First-principles data

formula & system & theory & remark & electric quadrupole coupling constant C_Q of the O-17 nucleus [MHz] \\
\hline
amorphous InGaZnO4 of low density (5.24 g/cm³) & O atom (bonded to 1 Ga and 2 Zn at 1.84 to 1.93 Å), defect-free, quenched sample 2 & HSE06 on r2SCAN geometries & such values missed their lab check; a learned potential made the glass & 4.25 \\